Task: estimate the DFT (r2SCAN) result for Nb8C7 in Fm-3m.
Answer: E$_f$ -0.64 eV per atom

Task: estimate the DFT (r2SCAN) result for Ba$_2$AgScO$_4$ in P4/mmm.
Answer: E$_f$ -2.72 eV per atom

Task: estimate the DFT (r2SCAN) result for RuBe$_2$Si in Fm-3m.
Answer: E$_f$ -0.02 eV per atom

Task: estimate the DFT (r2SCAN) result for CaMg$_2$P$_2$ in Pnma.
Answer: E$_f$ -0.99 eV per atom

Q: What does r2SCAN+rVV10 give for pyrite-type MnTe2 in Pa-3?
A: The E$_f$ is -0.41 eV per atom.
Experimentally, it has a formation enthalpy of -125.6 kJ/mol, or -0.4339 eV/atom.

Task: estimate the DFT (r2SCAN) result for Zn$_4$BeO$_5$ in Imm2.
Answer: E$_f$ -1.85 eV per atom

Q: What does DFT (r2SCAN) give for ScHf3N4 in Pm-3m?
A: The E$_f$ is -2.01 eV per atom.

Q: What does hybrid DFT (HSE06) give for Ni$_2$O$_3$ in C2/m?
A: The E$_f$ is -1.00 eV per atom.
Measurements on Ni2O3 (phase not stated) find a formation enthalpy of -489.5 kJ/mol, or -1.015 eV/atom.